First-principles data

| formula | case | theory | remark | quadrupole coupling C_Q of ¹¹⁵In [MHz] |
|---|---|---|---|---|
| amorphous InGaZnO4 quenched at 270 K/ps | In atom (bonded to 6 O at 2.09 to 2.35 Å), pristine, quenched model 6 | LAK on r2SCAN geometries | such values missed their lab check, which had only other elements; a learned potential made the glass | 211 |